Task: estimate the hybrid DFT (HSE06) result for MgBe5S2Te4 [P3m1, No. 156] (+3% axial strain along [0001] at fixed cross-section).
Answer: computed smallest valence-to-conduction band gap at the same k-point 1.597 eV, E_strain 8.226 meV/atom and uniaxial stress (tension positive) 4.054 GPa

Q: What does hybrid DFT (HSE06) give for RhCu [Amm2, No. 38]?
A: The ΔE_f is 0.1 eV per atom.

Task: estimate the hybrid DFT (HSE06) result for TbMn2B2 [I4/mmm, No. 139] (remark: not the ground state).
Answer: net magnetization 2.8 μ_B/atom

Task: estimate the M06-SX result for Mg2AgInSe4 [I-42m, No. 121].
Answer: computed smallest valence-to-conduction band gap at the same k-point 2.375 eV

Q: What does rVV10 give for ordered Nb0.5Ta0.5S1.5Se0.5 [P3m1, No. 156]?
A: The incompressibility is 47 GPa.

Task: estimate the DFT (PBEsol) result for ordered Mg0.2Cd0.4Hg0.4O [P1, No. 1].
Answer: volume per atom 16 Å³ per atom

Q: What does DFT (LDA) give for Sc2AlF9 [P-3m1, No. 164]?
A: The volume per atom is 14 Å³ per atom.

Q: What does hybrid DFT (HSE06) give for KNbO3 (potassium niobate) [P4mm, No. 99]?
A: The computed energy gap is 3.0 eV.

Q: What does DFT (r2SCAN) give for LaHgHfAs3 [P21/m]?
A: The ΔE_f is -0.9 eV per atom.

Q: What does hybrid DFT (HSE06) give for KInO2 [P6_3/mmc, No. 194] ((11-20) plane strained biaxially by +2%) (remark: without LO-TO splitting)?
A: The highest optical phonon frequency at Γ is 512 cm-1.

Q: What does DFT (r2SCAN) give for Sr2N2Cl [C2/c, No. 15]?
A: The volume per atom is 20 Å³ per atom.

Task: estimate the MACE-MPA-0 (machine-learned potential) result for PtMn [Pm-3m, No. 221] (in the NiMn lattice) (remark: without LO-TO splitting).
Answer: highest optical phonon frequency at Γ 270 cm-1

Q: What does PBEsol+D3(BJ) give for RbNaMgO2 [C2/c, No. 15]?
A: The volume per atom is 15 Å³ per atom.

Q: What does DFT (LDA) give for Y3LuO6 [P3m1, No. 156]?
A: The hole conductivity effective mass (directional harmonic mean) is 0.912 mₑ.

Task: estimate the PET-OMat-S (machine-learned potential) result for MnFe2Co3 [P4/mmm, No. 123].
Answer: volume per atom 12 Å³ per atom

Q: What does DFT (PBEsol) give for Ga2AlN2P [Imm2, No. 44] ((001) plane strained biaxially by +2.4%)?
A: The d_max from P to its first coordination shell is 2.328 Å and the lattice strain perpendicular to the (001) planes is -2.711 %.

Task: estimate the optPBE-vdW result for CaTlInBr3Cl [Cm, No. 8].
Answer: computed energy gap 2.9 eV

Q: What does HISS+SOC give for MgGeP2 (magnesium germanium phosphide) [I-42d, No. 122] ((100) plane strained biaxially by -2%)?
A: The volume per atom is 21 Å³ per atom.

Task: estimate the WC result for Tl6AsPO8 [P3, No. 143].
Answer: computed energy gap 2.5 eV

Task: estimate the r2SCAN+SOC result for BaSrSeSO8 [P3m1, No. 156] ((10-10) plane strained biaxially by +1%).
Answer: computed energy gap 4.9 eV

Q: What does PET-OMAD-S (machine-learned potential) give for Ba2CaBi2 [P-3m1, No. 164]?
A: The volume per atom is 42 Å³ per atom.

Task: estimate the DFT (r2SCAN) result for YPdGa2 [R-3m, No. 166].
Answer: room-temperature resistivity 29 uOhm cm

Q: What does DFT (r2SCAN) give for HfNbInC [P-3m1, No. 164]?
A: The basal-plane ρ_e-ph at room temperature is 29.42 uOhm cm, the ρ_c (phonon-limited, 300 K) is 65.58 uOhm cm, the electron-phonon coupling parameter is 0.233 and the electron mean free path (EMFP) at room temperature is 11.21 nm.

Q: What does DFT (PBEsol) give for BaB2PbO6 [R-3, No. 148] ((10-10) plane strained biaxially by +3%)?
A: The E_strain is 10.14 meV/atom and the average in-plane stress (tensile positive) is 3.902 GPa.